Calculated properties

SevenNet-l3i5 (machine-learned potential) run on Zr4N2SbS (space group P-6m2) (remark: doubtful: it relaxed to a cell whose proportions differ from the given one's by over 8%) finished: Hill-averaged shear modulus GH = 54.22 GPa, VRH Young's modulus = 146.7 GPa, c11 = 226.1 GPa, c12 = 118.4 GPa, c13 = 141.5 GPa, c33 = 245.6 GPa
PET-OMat-S (machine-learned potential) run on CNNbTa (space group R-3m) finished: Hill-averaged shear modulus GH = 137.2 GPa, VRH Young's modulus = 356.0 GPa, c11 = 482.5 GPa, c12 = 192.2 GPa, c13 = 201.0 GPa, c33 = 482.2 GPa
DFT-PBEsol run on lead(II) oxide (space group Fm-3m), constrained to the BaO lattice finished: Hill-averaged shear modulus GH = 21.33 GPa, VRH Young's modulus = 53.63 GPa, c11 = 50.73 GPa, c12 = 29.89 GPa, c44 = 34.32 GPa, ν_VRH = 0.257
DFT-PBEsol run on AlGa2In3P3Sb3 (space group P31m) finished: Hill-averaged shear modulus GH = 30.04 GPa, VRH Young's modulus = 76.94 GPa, c11 = 102.7 GPa, c12 = 41.09 GPa, c13 = 28.72 GPa, c33 = 123.2 GPa